At the DD-r2SCAN level, tantalum at an interstitial site in 4H-silicon carbide (P63mc) (net spin moment: 0 μB for charge +3, 1 μB for charge +2) (remark: such values missed their lab check) shows a structural relaxation energy of the q = +3 state from the atomic positions of the q = +2 state of 0.43 eV, a Huang–Rhys S of the final charge state +3 after a vertical transition at the geometry of charge state +2 of 13, an effective mode energy in charge state +3, one-dimensional +3/+2 configuration coordinate of 28 meV, a structural relaxation energy of the q = +2 state from the atomic positions of the q = +3 state of 0.47 eV, a Huang–Rhys S of the final charge state +2 after a vertical transition at the geometry of charge state +3 of 14 and an effective mode energy in charge state +2, one-dimensional +3/+2 configuration coordinate of 29 meV.

At the HISS level, a substitutional tellurium impurity in silicon (Si) (net spin moment: 0 μB for charge +2, 1 μB for charge +1) (remark: such values missed their lab check) shows a structural relaxation energy of the q = +2 state from the atomic positions of the q = +1 state of 0.03 eV, a Huang–Rhys S of the final charge state +2 after a vertical transition at the geometry of charge state +1 of 0.73, an effective mode energy in charge state +2, one-dimensional +2/+1 configuration coordinate of 39 meV, a structural relaxation energy of the q = +1 state from the atomic positions of the q = +2 state of 0.03 eV, a Huang–Rhys S of the final charge state +1 after a vertical transition at the geometry of charge state +2 of 0.70 and an effective mode energy in charge state +1, one-dimensional +2/+1 configuration coordinate of 38 meV.

According to DD-r2SCAN, phosphorus on the oxygen site in monoclinic IGZO (InGaZnO4) (P2/m) (cations ordered, O site, first shell of 3 In + 1 Zn with mean distance 2.12 Å, m_tot = 0 μB at q = +7 and 1 μB at q = +6, metastable (not lowest-energy) state at q = +6) (remark: it has rearranged away from the named sites; one charge is never the lowest (negative U); an unsure charge correction; such values missed their lab check) has a structural relaxation energy of the q = +7 state from the atomic positions of the q = +6 state of 1.34 eV, a Huang–Rhys S of the final charge state +7 after a vertical transition at the geometry of charge state +6 of 64, an effective mode energy in charge state +7, one-dimensional +7/+6 configuration coordinate of 18 meV, an effective mode energy in charge state +6, one-dimensional +7/+6 configuration coordinate of 18 meV and a PL FWHM (0 K, hole capture, initial charge +6) of 0.46 eV.

According to DD-r2SCAN, rhodium on the silicon site in β-silicon nitride (net spin moment: 0 μB for charge -3, 1 μB for charge -4) (remark: one charge is never the lowest (negative U); the spin is unsure; an unsure charge correction; such values missed their lab check) has a structural relaxation energy of the q = -3 state from the atomic positions of the q = -4 state of 1.17 eV, a Huang–Rhys S of the final charge state -3 after a vertical transition at the geometry of charge state -4 of 30, an effective mode energy in charge state -3, one-dimensional -3/-4 configuration coordinate of 33 meV, a structural relaxation energy of the q = -4 state from the atomic positions of the q = -3 state of 0.98 eV, a Huang–Rhys S of the final charge state -4 after a vertical transition at the geometry of charge state -3 of 30 and an effective mode energy in charge state -4, one-dimensional -3/-4 configuration coordinate of 27 meV.

At the HSE level, interstitial H in monoclinic HfO2 (P21/c) (net spin 0 μB at charge +1 and 1 μB at charge 0, in a metastable form at charge 0) (remark: one charge is never the lowest (negative U); such values missed their lab check) shows a structural relaxation energy of the q = +1 state from the atomic positions of the q = 0 state of 1.01 eV, a Huang–Rhys S of the final charge state +1 after a vertical transition at the geometry of charge state 0 of 25, an effective mode energy in charge state +1, one-dimensional +1/0 configuration coordinate of 33 meV and an effective mode energy in charge state 0, one-dimensional +1/0 configuration coordinate of 29 meV.

According to r²SCAN, a pair made of magnesium on the silicon site and tin on the silicon site in quartz (silica) (P3221) (net spin moment: 0 μB for charge 0, 1 μB for charge -1) (remark: it has rearranged away from the named sites; a lower electronic state was found; such values missed their lab check) has a structural relaxation energy of the q = 0 state from the atomic positions of the q = -1 state of 2.18 eV and a structural relaxation energy of the q = -1 state from the atomic positions of the q = 0 state of 3.71 eV.

At the DD-r2SCAN level, carbon at an interstitial site in α-alumina (spin magnetic moments of 0 and 1 μB in charge states +2 and +1, respectively, metastable in charge state +2) (remark: the same atoms are lower as another defect; one charge is never the lowest (negative U); such values missed their lab check) shows a structural relaxation energy of the q = +2 state from the atomic positions of the q = +1 state of 2.00 eV, a Huang–Rhys S of the final charge state +2 after a vertical transition at the geometry of charge state +1 of 24, an effective mode energy in charge state +2, one-dimensional +2/+1 configuration coordinate of 79 meV and an effective mode energy in charge state +1, one-dimensional +2/+1 configuration coordinate of 59 meV.

According to HSE, carbon on the oxygen site in β-gallium oxide (C2/m) (on O bonded to 3 Ga at 1.87 Å on average, magnetization 0 μB per cell at charge +2 and 1 μB per cell at charge +1, not the lowest-energy form at charge +2) (remark: one charge is never the lowest (negative U); a lower electronic state was found; such values missed their lab check) has a structural relaxation energy of the q = +2 state from the atomic positions of the q = +1 state of 1.41 eV, a Huang–Rhys S of the final charge state +2 after a vertical transition at the geometry of charge state +1 of 41, an effective mode energy in charge state +2, one-dimensional +2/+1 configuration coordinate of 30 meV, a structural relaxation energy of the q = +1 state from the atomic positions of the q = +2 state of 1.62 eV, a Huang–Rhys S of the final charge state +1 after a vertical transition at the geometry of charge state +2 of 44 and an effective mode energy in charge state +1, one-dimensional +2/+1 configuration coordinate of 33 meV.